Simulation summary

| crystal | space group | theory | ΔEf [eV per atom] |
|---|---|---|---|
| monoclinic Ti2AgC | P2_1/m | r²SCAN | -0.55 |
| Cs4Mg3Cd3Te8 | I222 | r2SCAN+rVV10 | -1.05 |
| rhombohedral Mg2HfTiO6 | R3 | r2SCAN+U | -3.35 |
| orthorhombic TeS | Cccm | r2SCAN+rVV10 | 0.14 |